DFT results

Within PBEsol, Cs$_4$Ag$_2$PAs in Amm2 is found to have a hole effective mass (harmonic mean over directions) of 0.928 m₀, a VRH shear modulus G of 7.27 GPa, a Young's modulus (Voigt–Reuss–Hill average) of 19.36 GPa, a Poisson's ratio ν$_H$ in the Hill approximation of 0.332, a polycrystalline longitudinal elastic wave velocity v$_l$ of 2.357 km/s and a transverse elastic wave velocity in the polycrystal of 1.183 km/s.

Within r2SCAN+D3(BJ), Cs$_3$RbAu$_2$AsP in Pm is found to have a hole effective mass (harmonic mean over directions) of 1.084 m₀.

CaSrMgMoO6 in F-43m was studied in HSE06 (remark: doubtful), where its hole effective mass (harmonic mean over directions) equals 1.285 m₀.

Within LDA, Sc$_3$In$_3$Ga$_2$N$_8$ in P2/m (remark: doubtful) is found to have a hole effective mass (harmonic mean over directions) of 0.466 m₀.

Na$_5$H$_4$Cl in Immm was studied in HSE06 (remark: doubtful), where its hole effective mass (harmonic mean over directions) equals 1.780 m₀.

Ag$_2$LaYSe$_4$ in P2/m was studied in r2SCAN+D3(BJ) (remark: doubtful), where its hole effective mass (harmonic mean over directions) equals 0.532 m₀.

Rb$_2$NaAgTiSe$_4$ in C222 was studied in BEEF-vdW, where its hole effective mass (harmonic mean over directions) equals 1.032 m₀, its VRH shear modulus G equals 8.01 GPa, its Young's modulus (Voigt–Reuss–Hill average) equals 20.74 GPa, its highest Gamma-point phonon wavenumber of the calculated cell equals 316.2 cm⁻¹, its Poisson's ratio ν$_H$ in the Hill approximation equals 0.294 and its polycrystalline longitudinal elastic wave velocity v$_l$ equals 2.724 km/s.

Within SG4, Sc$_2$S$_2$Se in R-3m is found to have a hole effective mass (harmonic mean over directions) of 0.373 m₀.

CsKPdI$_3$Cl in Pm was studied in r2SCAN (remark: doubtful), where its hole effective mass (harmonic mean over directions) equals 1.965 m₀.

Within r2SCAN, AuCuInGaTe$_3$Se in P1 (remark: doubtful: the gap is so narrow that the bands may be inverted) is found to have a hole effective mass (harmonic mean over directions) of 0.128 m₀.

K$_3$NaTe$_2$ in P-4m2 was studied in PBEsol (remark: doubtful: two programs disagree under PBEsol), where its hole effective mass (harmonic mean over directions) equals 7.914 m₀.

Within r2SCAN, Ba$_2$MgTeO$_6$ in Fm-3m (remark: doubtful) is found to have a hole effective mass (harmonic mean over directions) of 1.289 m₀.

Mg2Cd2Hg2Te3S3 in C2 was studied in PBEsol, where its hole effective mass (harmonic mean over directions) equals 0.354 m₀, its VRH shear modulus G equals 14.85 GPa, its Young's modulus (Voigt–Reuss–Hill average) equals 40.30 GPa, its highest Gamma-point phonon wavenumber of the calculated cell equals 338.0 cm⁻¹, its energy of mixing ΔE$_{mix}$ (reference states: MgCdHgS$_3$ and MgCdHgTe$_3$, both in space group Imm2) equals 20.32 meV atom⁻¹ and its Poisson's ratio ν$_H$ in the Hill approximation equals 0.357.

Within r2SCAN+rVV10, SnGeSi$_4$ in P3m1 (remark: doubtful: the gap is so narrow that the bands may be inverted) is found to have a hole effective mass (harmonic mean over directions) of 0.173 m₀.

Within TASK, K$_2$LiSb in R3m (remark: doubtful) is found to have a hole effective mass (harmonic mean over directions) of 0.688 m₀.

Within PBEsol, Sc$_2$InYN$_4$ in Cmmm (remark: doubtful: two programs disagree under PBEsol) is found to have a hole effective mass (harmonic mean over directions) of 0.414 m₀.